Simulation summary

Crystal & Space group & Case & Functional & Remark & Result & observed \\
\hline
AlAsSZn & R3m, no. 160 & - & HSE06 & - & calculated E$_{g}$ (direct) 2.284 eV & - \\
AgHTe & P2$_{1}$/m, no. 11 & - & HSE06 & doubtful: it relaxed to a cell whose proportions differ from the given one's by over 8% & calculated E$_{g}$ (direct) 1.354 eV; harmonic mean of the directional hole effective masses 0.297 m₀ & - \\
AgF$_{6}$GaSn & P312, no. 149 & -1% biaxial strain in the (11-20) plane & HSE03 & - & calculated E$_{g}$ (direct) 4.252 eV & - \\
Al$_{2}$InN$_{4}$Sc & P-4m2, no. 115 & at 5 GPa & TASK & - & calculated E$_{g}$ (direct) 3.251 eV & - \\
2H-BaNiO3 & P63/mmc & (10-10)-plane biaxial strain: +0.75% & r²SCAN+rVV10 & - & calculated E$_{g}$ (direct) 1.693 eV & - \\
BeN$_{2}$Pb & I-42d, no. 122 & - & mBJ+SOC & - & calculated E$_{g}$ (direct) 1.146 eV & - \\
AsSSi & P-1, no. 2 & +1.2% uniaxial strain along [100] & DD-r²SCANH & - & calculated E$_{g}$ (direct) 2.983 eV & - \\
Bi$_{2}$CdSe$_{2}$Te$_{2}$ & C2, no. 5 & - & HSE06 & - & calculated E$_{g}$ (direct) 1.220 eV & - \\
As$_{2}$Ni & C2/c, no. 15 & - & WC & - & calculated E$_{g}$ (direct) 0.528 eV & As2Ni (β, rammelsbergite, marcasite type, Pnnm): band gap 0.05 eV (ceramic, thermal gap, approximate, from data at 400-500 K, resistivity vs temperature) \\
MgNaO$_{2}$Rb & C2/c, no. 15 & +3% biaxial strain in the (001) plane & HSE06 & - & calculated E$_{g}$ (direct) 3.992 eV; elastic strain energy 8.229 meV atom⁻¹; mean in-plane stress (negative in compression) 2.652 GPa & - \\
CdPb$_{3}$S$_{5}$Sn & R3m, no. 160 & - & LC-ωPBE & - & calculated E$_{g}$ (direct) 4.551 eV & - \\
LiN$_{2}$V & I-42d, no. 122 & - & HSE06 & - & calculated E$_{g}$ (direct) 2.735 eV; harmonic mean of the directional hole effective masses 1.306 m₀; arithmetic mean of the Voigt and Reuss shear moduli 54.85 GPa; Young's modulus (Voigt–Reuss–Hill average) 137.8 GPa; elastic stiffness constant C$_{11}$ 151.4 GPa; elastic stiffness constant C$_{12}$ 40.73 GPa & - \\